At the PBEsol level, a (001)-oriented surface of pyrite-type Bi2Pt in Pa-3 (10.1 Å thick film) shows a surface energy per unit area of 0.6 J/m^2.
According to SevenNet-0 (machine-learned potential), a (010)-oriented surface of orthorhombic TaW in Cmmm (11.6 Å thick film) has a surface energy per unit area of 2.6 J/m^2.
At the PET-OMat-S (machine-learned potential) level, a (110)-oriented surface of orthorhombic MoReS2Te2 in Imm2 (15.1 Å thick film) shows a surface energy per unit area of 0.5 J/m^2.
According to PBE+D4, the (100) surface of Cu3Al in Pmmn (8.5 Å film) (remark: doubtful: it includes the strain energy of another functional's geometry) has a surface energy per unit area of 1.9 J/m^2.
At the PBEsol level, a (100)-oriented surface of monoclinic ordered NaCl0.6I0.4 in C2/m (18.4 Å thick film) (remark: doubtful: it includes the strain energy of another functional's geometry) shows a surface energy per unit area of 0.3 J/m^2.
According to PBE, a (10-10)-oriented surface of rhombohedral NiPt in R-3m (4.7 Å thick film) has a surface energy per unit area of 1.9 J/m^2.
At the PBEsol level, a (100)-oriented surface of perovskite CrO3Y (8.3 Å thick film) (remark: not the ground state) shows a surface energy per unit area of 1.6 J/m^2.
According to MACE-MPA-0+D3(BJ) (machine-learned potential), the (11-20) surface of Al2CTe in R3m (3.6 Å film) has a surface energy per unit area of 0.7 J/m^2.
At the vdW-DF level, a (100)-oriented surface of orthorhombic LaTe2 in Pma2 (20.3 Å thick film) (remark: doubtful: it includes the strain energy of another functional's geometry) shows a surface energy per unit area of 0.6 J/m^2.
At the PBE level, a (001)-oriented surface of rock-salt FLi (10.0 Å thick film) (remark: doubtful: it includes the strain energy of another functional's geometry) shows a surface energy per unit area of 0.2 J/m^2. Experiment gives FLi (Fm-3m) a surface energy of 0.34 J/m² (experimental).
At the r2SCAN level, the (11-20) surface of Hg2SeTe in P3m1 (9.1 Å film) (remark: doubtful: it includes the strain energy of another functional's geometry) shows a surface energy per unit area of 0.1 J/m^2.
At the PET-OMat-S (machine-learned potential) level, a (11-20)-oriented surface of rhombohedral CoFe in R-3m (7.6 Å thick film) shows a surface energy per unit area of 2.4 J/m^2.